| crystal | symmetry | case | theory | crystal density [g/cm3] | ⟨dNN⟩ [Å] | minimum distance from C to its nearest neighbors [Å] | distance from carbon to the furthest atom in its first coordination sphere [Å] | average transverse strain [%] | expt. |
|---|---|---|---|---|---|---|---|---|---|
| zincblende hafnium carbide | F-43m, #216 | +3% [001] uniaxial strain | DFT (PBEsol) | 10.01 | 2.174 | 2.174 | 2.174 | -1.372 | unstrained HfC (NaCl type, Fm-3m): density = 12.67 g/cm³ (X-ray density) |